{"formula": "monoclinic Au3Cu5Sn8", "sg": "P2/m, #10", "case": "indium substituting for tin (site 3 of 4), on 1 of 16 sublattice sites", "xc": "MACE-MPA-0 (machine-learned potential)", "substitution energy [eV]": -0.04}
{"formula": "rhombohedral ScInO3", "sg": "R32, #155", "case": "neutral copper at an interstitial site, 40-site supercell, all Δμ = 0 relative to the elemental phases", "xc": "LDA", "remark": "doubtful: it includes the strain energy of another functional's geometry", "defect formation energy [eV]": 3.51}
{"formula": "monoclinic Ti3SeS2", "sg": "Cm, #8", "case": "zirconium substituting for titanium (next to 3 S and 3 Se), on 1 of 18 sublattice sites", "xc": "r2SCAN", "density of states within about 0.4 eV of the Fermi level [states/eV per atom]": 0.260}
{"formula": "monoclinic Ca4I5Br3", "sg": "Cm, #8", "xc": "PBEsol", "energy of formation [eV/atom]": -1.93}
{"formula": "orthorhombic Sc2Hf5ZrN2", "sg": "Amm2, #38", "xc": "PET-OMat-S (machine-learned potential)", "shear modulus (Hill average) [GPa]": 63.49, "Young's modulus (Hill average) [GPa]": 159.6, "highest zone-centre vibration of the computed cell [cm⁻¹]": 573.3, "energy of mixing from ScZr3N and ScHf3N in the Cmcm structure [meV/atom]": -5.819, "Poisson's ratio (Hill average)": 0.257, "longitudinal speed of sound in a polycrystal [km/s]": 4.448}
{"formula": "rhombohedral Bi", "sg": "R-3m", "case": "(11-20) surface, 9.1 Å film", "xc": "LDA", "work function [eV]": 4.09, "lab value": "Bi (R-3m): work function = 4.22 eV (photoelectric)"}
{"formula": "monoclinic In3NAsSb", "sg": "Cm, #8", "xc": "r2SCAN", "volume [Å³/atom]": 25.4}
{"formula": "tetragonal TaSiAs", "sg": "P4/nmm, #129", "case": "neutral arsenic monovacancy, +1% biaxial (001) strain, 24-atom supercell, elemental reference states", "xc": "PBEsol", "defect formation energy [eV]": 2.85}
{"formula": "CdZnSeTe", "sg": "P3m1", "xc": "PET-OMat-S (machine-learned potential)", "volume [Å³/atom]": 29.8}
{"formula": "monoclinic ScNbAlGaSb2", "sg": "Cm, #8", "xc": "MACE-MPA-0 (machine-learned potential)", "energy of formation [eV/atom]": -0.29}
{"formula": "Mo2CoS4", "sg": "C2/m", "xc": "PBEsol", "calculated band gap [eV]": 0.00}
{"formula": "MgZn5S6", "sg": "Cm", "case": "Cu substituting for Zn (site 4 of 5), 1 in 15", "xc": "PW91", "remark": "doubtful: the moment doesn't fit the electron count, so bands are partly filled on this k-mesh", "net spin moment of the cell [μB]": 0.808, "largest spin moment on one atom [μB]": 0.270}
{"formula": "Mo2Se2STe", "case": "two-dimensional (2D) nanosheet", "xc": "r2SCAN", "ionization energy [eV]": 5.45}
{"formula": "rhombohedral Y2Sc2InN5", "sg": "R3m, #160", "xc": "r2SCAN", "lattice constant a [Å]": 3.336, "lattice constant c [Å]": 40.36}
{"formula": "half-Heusler magnesium silver antimonide", "case": "sulfur substituting for antimony, on 1 of 8 sublattice sites", "xc": "LDA", "substitution energy [eV]": 0.00}
{"formula": "(11-20) trigonal Cu2AsBr surface", "sg": "P3m1, #156", "case": "7.1 Å slab", "xc": "PBEsol", "calculated smallest direct gap [eV]": 0.533}